Calculated properties

Within HSE06, As_Si–Mg_Si in 4H-silicon carbide (4H polytype, charge 0, spin 1/2, on the quasi-cubic site of Si and the quasi-cubic site of Si, about C1 symmetry, nucleus: C with 4 Si at 1.88 to 1.90 Å, 2.87 Å from the atom with the most spin, the higher in isotropic coupling's size of 2 such) is found to have a ¹³C hyperfine A-tensor eigenvalue closest to zero of 10.3 MHz, an A(¹³C) principal value (second largest in magnitude) of 10.5 MHz, a ¹³C hyperfine tensor eigenvalue with the largest absolute value of 29.9 MHz and a core-polarization contribution to the ¹³C isotropic hyperfine coupling constant of -6.89 MHz.